Simulation summary

rhombohedral strontium bismuth lead oxide SrBi2PbO6 [R3] / BEEF-vdW / strong-absorption onset (α = 10 μm⁻¹) 2.129 eV / reflectivity at 589 nm 26.65 % / n at 589 nm 3.073 / extinction coefficient k at 589 nm 0.412 / n at 193 nm 1.554 / extinction coefficient k at 193 nm 1.561
tetragonal sodium bismuth lead oxide NaBiPb2O6 [P4mm] / PBEsol / calculated band-gap energy 0.35 eV
AsS [P-3m1] / MACE-MPA-0 (machine-learned potential) (remark: doubtful: it includes the strain energy of another functional's geometry) / heat of formation -0.04 eV per atom; vs measured: AsS (α, realgar, P21/c): formation enthalpy -31.8 kJ/mol (298.15 K)
orthorhombic calcium lead tin oxide CaPbSn2O6 [Pmm2], pressure: 12 GPa / PBEsol / cell volume per atom 12.5 Å^3/atom